HISS predicts that a carbon divacancy (V_C–V_C) in 4H-carborundum (kk configuration on C sites, total magnetic moment 1 μ_B for q = +1 and 0 μ_B for q = 0) (remark: such values missed their lab check) has a ΔE_rel at q = +1, initial geometry q = 0 of 0.55 eV, a HR factor, q = +1, starting at the q = 0 geometry of 11, a ħΩ (charge +1, +1/0 configuration coordinate) of 46 meV, a ΔE_rel at q = 0, initial geometry q = +1 of 0.59 eV, a HR factor, q = 0, starting at the q = +1 geometry of 10 and a ħΩ (charge 0, +1/0 configuration coordinate) of 51 meV. HISS gives an Ag-for-Ga substitution in InGaZnO4 (indium gallium zinc oxide) in P2/m, monoclinic (ordered-cation model, N↑ − N↓ equivalent to 1 μB at q = -1 and 0 μB at q = -2) (remark: such values missed their lab check) a ΔE_rel at q = -1, initial geometry q = -2 of 1.37 eV, a HR factor, q = -1, starting at the q = -2 geometry of 36, a ħΩ (charge -1, -1/-2 configuration coordinate) of 34 meV, a ΔE_rel at q = -2, initial geometry q = -1 of 1.30 eV, a HR factor, q = -2, starting at the q = -1 geometry of 45 and a ħΩ (charge -2, -1/-2 configuration coordinate) of 25 meV. DD-r²SCAN gives interstitial O in monoclinic hafnium dioxide (total spin moment of 1 μB in the +1 charge state and 0 μB in the 0 charge state) (remark: such values missed their lab check) a ΔE_rel at q = 0, initial geometry q = +1 of 1.86 eV. r2SCAN gives Pt on Si's site next to Zn on Si's site in diamond cubic Si in Fd-3m (net spin 0 μB at charge 0 and 1 μB at charge -1) (remark: such values missed their lab check) a ΔE_rel at q = 0, initial geometry q = -1 of 0.11 eV, a HR factor, q = 0, starting at the q = -1 geometry of 9.6, a ħΩ (charge 0, 0/-1 configuration coordinate) of 12 meV, a ΔE_rel at q = -1, initial geometry q = 0 of 0.07 eV, a HR factor, q = -1, starting at the q = 0 geometry of 7.1 and a ħΩ (charge -1, 0/-1 configuration coordinate) of 11 meV. r2SCAN gives O on N's site in BN in F-43m (net spin 0 μB at charge +1 and 1 μB at charge 0) (remark: one charge is never the lowest (negative U); such values missed their lab check) a ΔE_rel at q = +1, initial geometry q = 0 of 0.97 eV, a HR factor, q = +1, starting at the q = 0 geometry of 12, a ħΩ (charge +1, +1/0 configuration coordinate) of 74 meV, a ħΩ (charge 0, +1/0 configuration coordinate) of 59 meV and a free-to-bound emission linewidth at 0 K (hole capture in charge state 0) of 0.60 eV. r2SCAN predicts that the In-vacancy pair (In_Ga–V_N) in wurtzite gallium mononitride (total spin moment of 0 μB in the +1 charge state and 1 μB in the 0 charge state) (remark: one charge would lose its carrier to a band; such values missed their lab check) has a ΔE_rel at q = +1, initial geometry q = 0 of 0.64 eV, a HR factor, q = +1, starting at the q = 0 geometry of 22, a ħΩ (charge +1, +1/0 configuration coordinate) of 25 meV, a ħΩ (charge 0, +1/0 configuration coordinate) of 25 meV and a free-to-bound emission linewidth at 0 K (hole capture in charge state 0) of 0.38 eV. HSE06 gives a Re-for-Si substitution in β-trisilicon tetranitride in P6_3/m, hexagonal (overall spin moment 1 μB when the defect charge is -4, 2 μB when it is -5, metastable arrangement when it is -4) (remark: one charge is never the lowest (negative U); a lower electronic state was found; an unsure charge correction; such values missed their lab check) a ΔE_rel at q = -4, initial geometry q = -5 of 0.62 eV, a HR factor, q = -4, starting at the q = -5 geometry of 13, a ħΩ (charge -4, -4/-5 configuration coordinate) of 37 meV, a ΔE_rel at q = -5, initial geometry q = -4 of 0.67 eV, a HR factor, q = -5, starting at the q = -4 geometry of 13 and a ħΩ (charge -5, -4/-5 configuration coordinate) of 40 meV. HSE06 predicts that S on O's site in monoclinic ZrO2 in P21/c (on the O site with 3 Zr neighbours at a mean 2.09 Å, net spin 0 μB at charge 0 and 1 μB at charge -1) (remark: such values missed their lab check) has a ΔE_rel at q = 0, initial geometry q = -1 of 0.80 eV, a HR factor, q = 0, starting at the q = -1 geometry of 17, a ħΩ (charge 0, 0/-1 configuration coordinate) of 39 meV and a ħΩ (charge -1, 0/-1 configuration coordinate) of 34 meV. r2SCAN gives the vacancy in cubic diamond (carbon) (total spin moment of 0 μB in the +2 charge state and 1 μB in the +1 charge state) (remark: one charge would lose its carrier to a band; such values missed their lab check) a ΔE_rel at q = +2, initial geometry q = +1 of 0.11 eV, a HR factor, q = +2, starting at the q = +1 geometry of 1.1, a ħΩ (charge +2, +2/+1 configuration coordinate) of 95 meV, a ΔE_rel at q = +1, initial geometry q = +2 of 0.11 eV, a HR factor, q = +1, starting at the q = +2 geometry of 1.1 and a ħΩ (charge +1, +2/+1 configuration coordinate) of 95 meV. r2SCAN predicts that B on Si's site next to a vacancy of O in α-quartz SiO2 in P3221 (net spin 1 μB at charge 0 and 0 μB at charge -1) (remark: the pair isn't bound at some charges; such values missed their lab check) has a ΔE_rel at q = 0, initial geometry q = -1 of 2.85 eV and a ΔE_rel at q = -1, initial geometry q = 0 of 1.69 eV. HISS gives the C-H pair (C_Ge–H_i) in diamond-cubic germanium (overall spin moment 1 μB when the defect charge is 0, 0 μB when it is -1, metastable arrangement when it is 0) (remark: it has rearranged away from the named sites; from an extrapolated curve; such values missed their lab check) a ΔE_rel at q = 0, initial geometry q = -1 of 0.32 eV and a HR factor, q = 0, starting at the q = -1 geometry of 23. HISS predicts that N on the Al site in wurtzite aluminium nitride (total spin moment of 1 μB in the +1 charge state and 0 μB in the 0 charge state) (remark: such values missed their lab check) has a ΔE_rel at q = +1, initial geometry q = 0 of 1.70 eV, a HR factor, q = +1, starting at the q = 0 geometry of 25, a ħΩ (charge +1, +1/0 configuration coordinate) of 64 meV, a ΔE_rel at q = 0, initial geometry q = +1 of 0.99 eV, a HR factor, q = 0, starting at the q = +1 geometry of 13 and a ħΩ (charge 0, +1/0 configuration coordinate) of 69 meV. r2SCAN predicts that an Os-for-Al substitution in sapphire (aluminium oxide) (total spin moment of 2 μB in the +1 charge state and 1 μB in the 0 charge state) (remark: such values missed their lab check) has a ΔE_rel at q = +1, initial geometry q = 0 of 1.00 eV, a HR factor, q = +1, starting at the q = 0 geometry of 12, a ħΩ (charge +1, +1/0 configuration coordinate) of 76 meV, a ΔE_rel at q = 0, initial geometry q = +1 of 1.03 eV, a HR factor, q = 0, starting at the q = +1 geometry of 12 and a ħΩ (charge 0, +1/0 configuration coordinate) of 75 meV. HISS gives Mn on La's site in hexagonal La2O3 in P-3m1 (net spin 2 μB at charge +4 and 1 μB at charge +3) (remark: the spin is unsure; may be a broken-symmetry spin state; such values missed their lab check) a ΔE_rel at q = +4, initial geometry q = +3 of 1.14 eV, a HR factor, q = +4, starting at the q = +3 geometry of 45, a ħΩ (charge +4, +4/+3 configuration coordinate) of 21 meV, a ΔE_rel at q = +3, initial geometry q = +4 of 1.25 eV, a HR factor, q = +3, starting at the q = +4 geometry of 45 and a ħΩ (charge +3, +4/+3 configuration coordinate) of 23 meV. HISS gives a vacancy of Si next to interstitial F in zinc-blende SiGe in F-43m (an ordered alloy, net spin 0 μB at charge +1 and 1 μB at charge 0) (remark: the same atoms are lower as another defect; such values missed their lab check) a ΔE_rel at q = +1, initial geometry q = 0 of 0.10 eV and a ΔE_rel at q = 0, initial geometry q = +1 of 0.27 eV.